DFT results

Formula, Case, Method, Activation energy (Ea) relative to the adsorbed reactant state [eV], Saddle-point energy with respect to the gaseous reactant [eV]
reaction Ru(Me-amd)2(CO)2* → Ru(Me-amd)2(CO)* + CO* on Ru(0001), "Me-amd: N,N'-dimethylacetamidinate", RPBE//rev-vdW-DF2, 0.43, 0.26